Calculations on AlH(CH3)2 adsorbed on Al/Ni-terminated NiAl(110) precovered with 2.4 acac per nm² (1.64 nm² cell, acac: acetylacetonate) with rev-vdW-DF2 (remark: an adsorbed state may be short-lived) yield a d_min(Al–Ni), adsorbate Al to surface Ni of 2.52 Å, a nearest-neighbor distance from adsorbate Al to surface Al of 2.84 Å, a d_min(H–Ni), adsorbate H to surface Ni of 1.53 Å, an Al–C bond length in the adsorbate of 2.01 Å and an Al–H bond length in the adsorbate of 1.91 Å.